DFT results

Compound & Symmetry & Case & Method & Remark & Formation energy E$_f$ [eV] \\
\hline
rhombohedral BaCu$_3$S$_3$ & No. 148 & neutral point defect S$_{\mathrm{Cu}}$, 28-atom cell, from the pure elements & hybrid DFT (HSE06) & doubtful: it includes the strain energy of another functional's geometry & 2.34 \\
Ti2TaSi6 & C222 & neutral Ta-on-Ti antisite, 36-atom cell, from the pure elements & DFT (PBEsol) & - & 0.10 \\
trigonal Fe$_2$Co$_3$Ge & No. 164 & neutral point defect V$_{\mathrm{Ge}}$, 36-atom cell, from the pure elements & DFT (PBEsol) & - & 2.25 \\
TiNi2Cu & P4/mmm & neutral Cu-on-Ni antisite, 32-atom cell, from the pure elements & PET-OMat-S (machine-learned potential) & - & 0.62 \\
cubic Ba$_2$ScSnO$_6$ & No. 225 & neutral point defect Sn$_{\mathrm{i}}$, 30-atom cell, from the pure elements & DFT (r2SCAN) & doubtful & 0.92 \\
rhombohedral La$_8$P$_3$Se$_5$ & No. 166 & neutral point defect V$_{\mathrm{Se}}$ (site 1 of 3), 32-atom cell, from the pure elements & hybrid DFT (HSE06) & doubtful: it includes the strain energy of another functional's geometry & 4.88 \\
monoclinic Ga$_7$AlN$_5$P$_3$ & No. 6 & neutral point defect N$_{\mathrm{i}}$, 32-atom cell, from the pure elements & DFT (r2SCAN) & - & 2.45 \\
tetragonal RuRh$_2$Ga$_3$ & No. 123 & neutral point defect Ru$_{\mathrm{Rh}}$, 24-atom cell, from the pure elements & DFT (r2SCAN) & - & 0.76 \\
MgPd2Ga & P4/mmm & neutral Ga-on-Pd antisite, 32-atom cell, from the pure elements & DFT (r2SCAN) & - & 1.31 \\
tetragonal Ba$_2$AgCu$_3$As$_4$ & No. 115 & neutral point defect V$_{\mathrm{As}}$ (site 1 of 3), 30-atom cell, from the pure elements & vdW-DF2 & doubtful: it includes the strain energy of another functional's geometry & -0.18 \\
Hf6NS & P-31c & neutral Kr interstitial, 32-atom cell, from the pure elements & PET-OMAD-S (machine-learned potential) & - & 6.05 \\
YAgSeTe & Cmm2 & neutral Se vacancy, 32-atom cell, from the pure elements & DFT (r2SCAN) & - & 3.04 \\
cubic perovskite cesium cadmium chloride & - & neutral point defect V$_{\mathrm{Cs}}$, 40-atom cell, from the pure elements & MACE-MPA-0 (machine-learned potential) & - & 4.79 \\
Ti4As3 & I-43d & neutral Ti vacancy, 28-atom cell, As-rich & DFT (LDA) & doubtful: it includes the strain energy of another functional's geometry & 0.15 \\
tetragonal Ni$_2$CuIn & No. 119 & neutral point defect V$_{\mathrm{Ni}}$ (site 2 of 2), 32-atom cell, from the pure elements & OFR2 & doubtful: it includes the strain energy of another functional's geometry & 0.51 \\
hexagonal VWRh$_6$ & No. 187 & neutral point defect Vac$_{\mathrm{Rh}}$ (site 1 of 2), 24-atom cell, from the pure elements & DFT (PBEsol) & - & 2.80 \\
tetragonal MgCd$_3$Te$_4$ & No. 121 & neutral point defect V$_{\mathrm{Cd}}$ (site 2 of 2), 32-atom cell, from the pure elements & DFT (PBEsol) & doubtful & 2.62 \\
Be2CdHgTe4 & I-4 & neutral Te vacancy, 40-atom cell, from the pure elements & DFT (PBEsol) & - & 2.26 \\
monoclinic InAl$_2$B$_3$N$_6$ & No. 8 & neutral point defect V$_{\mathrm{Al}}$ (4-fold site), 36-atom cell, from the pure elements & DFT (r2SCAN) & - & 7.67 \\
hexagonal SrCaPd$_4$In$_2$ & No. 187 & neutral point defect In$_{\mathrm{Ca}}$, 32-atom cell, from the pure elements & PET-OMat-S (machine-learned potential) & - & 0.98 \\
trigonal Zr$_3$W$_3$Al$_2$C$_4$ & No. 156 & neutral point defect V$_{\mathrm{Al}}$ (next to 6 Al, 3 W and 3 Zr), 48-atom cell, from the pure elements & DFT (PBEsol) & - & 3.31 \\
Pd4Ag3Te & I4/mmm & neutral Ag-on-Pd antisite, 32-atom cell, from the pure elements & DFT (PBEsol) & - & 0.37 \\
cubic WPt$_{12}$ & No. 204 & neutral point defect C$_{\mathrm{i}}$, 26-atom cell, W-rich & DFT (PBEsol) & - & 1.77 \\
Ti3Pt3Ge2Si & Imm2 & neutral Pt-on-Ge antisite, 36-atom cell, from the pure elements & PET-OMat-S (machine-learned potential) & - & 1.69 \\